Calculated properties

We ran HSE06 on a trivalent silicon center bonded to two Si and one Ge near the boundary between nitrided SiO₂ and Si₀.₇₅Ge₀.₂₅(110) biaxially strained to match silicon (depth in Si₀.₇₅Ge₀.₂₅ = 1.0 Å, relative to interface 2) (remark: one site in one model; one charge is only metastable; this method failed its lab check on Si and SiC) and found that its thermodynamic charge transition level ε(+1/0) referenced to the Si₀.₇₅Ge₀.₂₅ valence band maximum is -0.13 eV, its (+1/0) charge transition level below the CBM of Si₀.₇₅Ge₀.₂₅ is 1.02 eV, its defect level (+1/0) above EV of a-SiO₂ is 3.77 eV and its trap depth below the conduction band of amorphous SiO₂, +1/0 transition is 3.70 eV.
When a Ge vacancy close to the interface of a Si₀.₇₅Ge₀.₂₅ epilayer pseudomorphically strained to Si(001) (interface 1, 2.1 Å into Si₀.₇₅Ge₀.₂₅, 4×Si coordination) is calculated with TASK (remark: one site in one model; one charge is only metastable; a nearby site is lower; a lower state of another sort isn't counted; the same calculation in HSE06 missed its lab check), the thermodynamic charge transition level ε(+2/+1) referenced to the Si₀.₇₅Ge₀.₂₅ valence band maximum is -0.33 eV and the thermodynamic charge transition level ε(+1/0) referenced to the Si₀.₇₅Ge₀.₂₅ valence band maximum is -0.29 eV.